Within r²SCAN, Bi substituting for Te in AgCu2SbTe4 in I-42m (1 in 20) is found to have a density of states within about 0.4 eV of the Fermi energy of 0.328 states/eV per atom.